## the transition state for diffusion of H into the Co/Si-terminated CoSi2(110) surface, the most weakly bound atom of an adsorbed layer of 9.9 H atoms/nm² (8 per cell), with the others left on the surface, between its most stable site on the surface and that up to 2.15 Å deep
rev-vdW-DF2 results
remark: rough, as the saddle is mainly a motion of other atoms; the saddle leads to a state with another adatom moved
frequency ν of the softer of the two H vibrations perpendicular to the diffusion path, host held fixed: 596 cm^-1
higher of the two H vibrational frequencies perpendicular to the path (host atoms fixed): 1780 cm^-1

## transition state for H penetration into the Mo(100) surface, hydrogen coverage 1.3 nm⁻², connecting the most favorable sites on the surface and at most 2.15 Å beneath it
rev-vdW-DF2 results
remark: rough, as the saddle is mainly a motion of other atoms
frequency ν of the softer of the two H vibrations perpendicular to the diffusion path, host held fixed: 760 cm^-1
higher of the two H vibrational frequencies perpendicular to the path (host atoms fixed): 1487 cm^-1